Computed values

Calculations on zincblende gallium bismide with MACE-MPA-0 (machine-learned potential) yield a volume of 32 Å³/atom.

With r²SCAN, we obtain for ordered Hf0.75Zr0.25O2 (P1, #1) ((001)-plane biaxial strain: -1.5%) a volume of 11 Å³/atom.